the (010) Ba3CoRu2O9 surface in No. 63 (terminated by half a layer of Ba2Co2 over O) was studied in r²SCAN+U, where its out-of-plane displacement of outer cobalt atoms (positive away from the slab centre) equals -0.60 Å and its out-of-plane displacement of outer barium atoms (positive away from the slab centre) equals -0.15 Å.
the (201) KEuPdO3 surface in No. 12 (terminated by O over Eu) was studied in r²SCAN, where its out-of-plane displacement of outer oxygen atoms (positive away from the slab centre) equals -0.18 Å.
Within r²SCAN, the (011) Ho2AlSi2 surface in No. 71 (terminated by HoSi over Al) is found to have an out-of-plane displacement of outer silicon atoms (positive away from the slab centre) of 0.03 Å and an out-of-plane displacement of outer holmium atoms (positive away from the slab centre) of 0.01 Å.
the (10-1) ZrTeSeS surface in No. 11 (terminated by Te over S) was studied in r²SCAN+rVV10, where its out-of-plane displacement of outer tellurium atoms (positive away from the slab centre) equals 0.41 Å.
Within r²SCAN, the (0001) SrAgGa surface in No. 187 (terminated by half a layer of Sr over AgGa) is found to have an out-of-plane displacement of outer strontium atoms (positive away from the slab centre) of -0.23 Å.
Within r²SCAN, the (010) AgBiZrS4 surface in No. 74 (terminated by half a layer of Bi over S) is found to have an out-of-plane displacement of outer bismuth atoms (positive away from the slab centre) of -0.11 Å.
The (10-10) surface of HfRhGa in P-62m (ending in half a plane of HfRhGa over Ga) was studied in r²SCAN, where its out-of-plane displacement of outer rhodium atoms (positive away from the slab centre) equals -0.23 Å, its out-of-plane displacement of outer gallium atoms (positive away from the slab centre) equals 0.20 Å and its out-of-plane displacement of outer hafnium atoms (positive away from the slab centre) equals -0.36 Å.
the (10-10) ThAl3 surface in No. 194 (terminated by Th over Al) was studied in r²SCAN, where its out-of-plane displacement of outer thorium atoms (positive away from the slab centre) equals -0.28 Å.
Within r²SCAN+rVV10, the (100) Hg2CdTeSe2 surface in No. 36 (terminated by HgSe over CdTe) is found to have an out-of-plane displacement of outer selenium atoms (positive away from the slab centre) of 0.11 Å and an out-of-plane displacement of outer mercury atoms (positive away from the slab centre) of -0.52 Å.
Within r²SCAN, the (001) Rh3Bi2Se2 surface in No. 12 (terminated by 2 Se over RhBi) is found to have an out-of-plane displacement of outer selenium atoms (positive away from the slab centre) of 0.10 Å.
Within r²SCAN, the (112) GaAlP2 surface in No. 115 (terminated by GaAlP2 over GaAlP2) is found to have an out-of-plane displacement of outer phosphorus atoms (positive away from the slab centre) of 0.18 Å, an out-of-plane displacement of outer gallium atoms (positive away from the slab centre) of -0.43 Å and an out-of-plane displacement of outer aluminum atoms (positive away from the slab centre) of -0.43 Å.
the (110) D03-ordered Fe3Co surface (terminated by Fe3Co over Fe3Co) was studied in r²SCAN, where its out-of-plane displacement of outer cobalt atoms (positive away from the slab centre) equals -0.11 Å.
the (10-10) TlScMo2O8 surface in No. 164 (terminated by O (out of MoO2) over MoO (out of MoO2) and 2 O) was studied in r²SCAN, where its out-of-plane displacement of outer oxygen atoms (positive away from the slab centre) equals -0.12 Å.
The (101) surface of Ca4Ir in I41/amd (ending in Ca over Ca and 2 Ca) was studied in r²SCAN, where its out-of-plane displacement of outer calcium atoms (positive away from the slab centre) equals 0.06 Å.
Within r²SCAN, the (010) Sr3CuRhO6 surface in No. 15 (terminated by Sr2O2 over Sr) is found to have an out-of-plane displacement of outer strontium atoms (positive away from the slab centre) of -0.15 Å and an out-of-plane displacement of outer oxygen atoms (positive away from the slab centre) of 0.00 Å.
the (001) YMnRuSi2 surface in No. 119 (terminated by half a layer of Y over Si) was studied in r²SCAN, where its out-of-plane displacement of outer yttrium atoms (positive away from the slab centre) equals -0.38 Å.
Within r²SCAN, the (110) L12 FeNi3 surface in No. 221 (terminated by half a layer of Ni over FeNi) is found to have an out-of-plane displacement of outer nickel atoms (positive away from the slab centre) of -0.14 Å.
the (001) Ge2AsTe4 surface in No. 12 (terminated by Te over Ge) was studied in r²SCAN+rVV10, where its out-of-plane displacement of outer tellurium atoms (positive away from the slab centre) equals 0.25 Å.
Within r²SCAN, the (110) Mn5GaSe8 surface in No. 216 (terminated by MnSe (out of MnSe2) over Se (out of MnSe2) and Mn3GaSe4) is found to have an out-of-plane displacement of outer manganese atoms (positive away from the slab centre) of -0.61 Å and an out-of-plane displacement of outer selenium atoms (positive away from the slab centre) of -0.20 Å.
Within r²SCAN, the (101) TbRh2B2C surface in No. 139 (terminated by half a layer of Tb over Rh) is found to have an out-of-plane displacement of outer terbium atoms (positive away from the slab centre) of -0.42 Å.
Within r²SCAN, the (201) surface of Sc4GeTe3 in Cmmm (ending in Sc over Sc2GeTe3) is found to have an out-of-plane displacement of outer scandium atoms (positive away from the slab centre) of -0.39 Å.
Within r²SCAN, the (010) surface of Y2Ti3Si4 in P21/c (ending in half a plane of Ti over Si) is found to have an out-of-plane displacement of outer titanium atoms (positive away from the slab centre) of -0.26 Å.
the (001) La2SbN surface in No. 129 (terminated by La over Sb) was studied in r²SCAN+rVV10, where its out-of-plane displacement of outer lanthanum atoms (positive away from the slab centre) equals -0.05 Å.
the (110) GdAu surface in No. 63 (terminated by Au over Gd) was studied in r²SCAN, where its out-of-plane displacement of outer gold atoms (positive away from the slab centre) equals -0.20 Å.